{"formula": "C8H6F3N5O2", "sg": "P-1", "xc": "r²SCAN+rVV10", "electron effective mass along [100] [m_0]": 2.1}
{"formula": "CrF5", "sg": "C2/c", "xc": "r²SCAN+U+rVV10", "m_e* (⊥ bc) [m_0]": 5.5, "electron effective mass along [010] [m_0]": 6.3, "effective mass of electrons along the crystallographic c axis [m_0]": 7.0}
{"formula": "K4Na2BiSb", "sg": "P-6m2", "xc": "r²SCAN+rVV10", "m_n* parallel to the (001) plane [m_0]": 0.13, "effective mass of electrons along the crystallographic c axis [m_0]": 0.17}
{"formula": "Tl3SmHo2S6", "sg": "C2/m", "xc": "r²SCAN+rVV10", "effective electron mass along c* [m_0]": 0.84, "electron effective mass along [010] [m_0]": 1.2, "electron effective mass along [100] [m_0]": 1.2}
{"formula": "Ba2NiTe4O10Cl2", "sg": "P-1", "xc": "r²SCAN+U", "electron effective mass along a direction 9° from [11−1] [m_0]": 1.9, "electron effective mass along a direction 8° from [111] [m_0]": 3.1, "electron effective mass along a direction 25° from [1−10] [m_0]": 7.2}
{"formula": "C7H5CuN3O2", "sg": "Pnma", "xc": "r²SCAN+rVV10", "electron effective mass along [010] [m_0]": 3.9}
{"formula": "LiHgO", "sg": "C2/m", "xc": "r²SCAN+rVV10", "electron effective mass along a direction 25° from [101] [m_0]": 0.31, "electron effective mass along a direction 18° from [10−1] [m_0]": 0.70, "electron effective mass along [010] [m_0]": 0.72}
{"formula": "huntite-type YGa3(BO3)4", "xc": "r²SCAN", "m_n* parallel to the (001) plane [m_0]": 0.59, "effective mass of electrons along the crystallographic c axis [m_0]": 0.66}
{"formula": "C9H18N4O6", "sg": "P1", "xc": "r²SCAN+rVV10", "effective electron mass along a direction 4° from [010] [m_0]": 3.6, "electron mass 10° off the ab-plane normal [m_0]": 28}
{"formula": "MgGa2Te4", "sg": "I-4", "xc": "r²SCAN+rVV10", "m_n* parallel to the (001) plane [m_0]": 0.48, "effective mass of electrons along the crystallographic c axis [m_0]": 0.39}
{"formula": "Na6ZnS4", "sg": "P6_3mc", "xc": "r²SCAN", "m_n* parallel to the (001) plane [m_0]": 0.29, "effective mass of electrons along the crystallographic c axis [m_0]": 0.36}
{"formula": "C4H2O3", "sg": "P2_12_12_1", "xc": "r²SCAN+rVV10", "electron effective mass along [100] [m_0]": 4.5, "electron effective mass along [010] [m_0]": 5.2, "effective mass of electrons along the crystallographic c axis [m_0]": 16}
{"formula": "MnHCl3", "sg": "P-1", "xc": "r²SCAN+U+rVV10", "electron effective mass along [100] [m_0]": 0.82}
{"formula": "Tl3OI", "sg": "P6_3/mmc", "xc": "r²SCAN+rVV10", "m_n* parallel to the (001) plane [m_0]": 0.27, "effective mass of electrons along the crystallographic c axis [m_0]": 0.34}
{"formula": "LaPaN2Te", "sg": "I4mm", "xc": "r²SCAN", "m_n* parallel to the (001) plane [m_0]": 4.0, "effective mass of electrons along the crystallographic c axis [m_0]": 0.67}
{"formula": "Ba3PuTi2O9", "sg": "P-3m1", "xc": "r²SCAN", "m_n* parallel to the (001) plane [m_0]": 15, "effective mass of electrons along the crystallographic c axis [m_0]": 9.8}
{"formula": "CoFeS2", "sg": "Aem2", "xc": "r²SCAN+rVV10", "electron effective mass along [010] [m_0]": 2.7, "effective mass of electrons along the crystallographic c axis [m_0]": 5.7, "electron effective mass along [100] [m_0]": 6.0}
{"formula": "LiAgMgBr4", "sg": "Imma", "xc": "r²SCAN+rVV10", "electron effective mass along [100] [m_0]": 0.29, "effective mass of electrons along the crystallographic c axis [m_0]": 0.29, "electron effective mass along [010] [m_0]": 0.30}
{"formula": "CoVS3", "sg": "P21/m", "xc": "r²SCAN+rVV10", "electron effective mass along [010] [m_0]": 1.4, "electron effective mass along a direction 4° from [10−1] [m_0]": 1.4, "effective electron mass at 21° to the a* axis [m_0]": 4.7}
{"formula": "KNaFeO3", "sg": "C2/c", "xc": "r²SCAN+U", "electron mass 2° off the ab-plane normal [m_0]": 1.4, "conduction-band effective mass at 2° from the a axis [m_0]": 3.3}
{"formula": "Rb2Bi(IO3)5", "sg": "Aem2", "xc": "r²SCAN", "electron effective mass along [100] [m_0]": 1.2, "effective mass of electrons along the crystallographic c axis [m_0]": 2.1, "electron effective mass along [010] [m_0]": 5.0}
{"formula": "CaThP2", "sg": "R-3m", "xc": "r²SCAN+rVV10", "m_n* parallel to the (001) plane [m_0]": 0.29, "effective mass of electrons along the crystallographic c axis [m_0]": 0.30}
{"formula": "ordered LiMg0.5Cd0.5Bi", "sg": "P-4m2", "xc": "r²SCAN+rVV10", "m_n* parallel to the (001) plane [m_0]": 0.028, "effective mass of electrons along the crystallographic c axis [m_0]": 0.040}
{"formula": "Ba2MgHfSe5", "sg": "Cmc2_1", "xc": "r²SCAN+rVV10", "electron effective mass along [100] [m_0]": 0.21, "effective mass of electrons along the crystallographic c axis [m_0]": 1.0, "electron effective mass along [010] [m_0]": 4.0}